crystal & space group & case & method & formation energy [eV] \\
\hline
Sr2Au4ZnGe3 & P-4m2 & neutral point defect Ge_i, 30-atom cell, μ_i = μ_i(pure element) & r²SCAN & 2.09 \\
PtPdF5 & C2/c & neutral point defect Pt_Pd, 28-atom cell, μ_i = μ_i(pure element) & PBEsol & 0.81 \\